formula	space group	system	theory	ionisation energy of the In acceptor (E_A − E_VBM) [eV]	deepest defect transition level, from the nearer of the VBM and CBM [eV]
Ge7As6	C2/m	In on Ge's site	r2SCAN, against HSE06's band edges	0.39	0.39